First-principles data

DFT (LDA) run on hexagonal CdS, (10-10) surface plane, 14.6 Å film finished: electron affinity = 4.57 eV; vs expt.: CdS (P63mc): electron affinity = 4.5 eV (n-type)
DFT-PBEsol run on Ag1 As2 Mn2 Pd1 (P-4m2, No. 115), (001) surface plane, 19.5 Å film (remark: not the ground state) finished: mean distance to the nearest neighbour = 2.614 Å, distance between the film's outermost nuclei = 17.17 Å, shortest distance between two atoms = 2.482 Å